{"compound": "Rb2SrCdP2", "space_group": "P-4m2", "method": "PET-OMAD-S (machine-learned potential)", "bulk modulus K [GPa]": 25}